Ti<sub>3</sub>Li<sub>4</sub>O<sub>8</sub> [C2] was studied in DFT-r2SCAN, where its density equals 3.53 g/cm³ and its cohesive energy equals 5.79 eV/atom.

NiMgO<sub>2</sub> [P2/m] was studied in r2SCAN+U, where its volume equals 9.2 Å³ per atom.

Cu2NiO3 [C2/m] (temperature: 1200) was studied in PET-OMat, by classical dynamics, where its mean linear thermal expansion from 300 K to 1200 K in dynamics under a universal potential equals 15.6 10⁻⁶/K.

Within r2SCAN+D4, Ge<sub>3</sub>TeSe<sub>2</sub> [R3m] is found to have a density of 5.45 g/cm³ and an energy above competing phases of 10 meV/atom.

IrZr<sub>4</sub>Te<sub>3</sub> [P-6m2] was studied in DFT-r2SCAN, where its net magnetic moment equals 0.00 μB per atom.

RbVCoH6 [C2/m] was studied in DFT-r2SCAN, where its volume equals 9.6 Å³ per atom.

Within DFT-r2SCAN, Au<sub>2</sub>Cu<sub>3</sub>O<sub>6</sub> [C2] is found to have a bulk modulus of 98 GPa.

CrKPO<sub>4</sub> [Fdd2] was studied in r2SCAN+U+rVV10, where its largest atomic moment equals 3.11 μB, its magnetisation equals 0.00 T and its lead of parallel spins over the best other order equals -1 meV per magnetic atom.

KCsS [P4/nmm] was studied in DFT-r2SCAN, where its formation energy equals -1.25 eV per atom.

FeCoLi<sub>2</sub>O<sub>4</sub> [I-4m2] was studied in DFT-r2SCAN, where its net magnetic moment equals 0.00 μB per atom.

Cr<sub>4</sub>Mn<sub>3</sub>LaO<sub>12</sub> [P1] was studied in r2SCAN+U, where its volume equals 10.3 Å³ per atom.

C<sub>5</sub>H<sub>9</sub>N<sub>3</sub>S<sub>2</sub> [P1] was studied in r2SCAN+D4, where its density equals 1.35 g/cm³.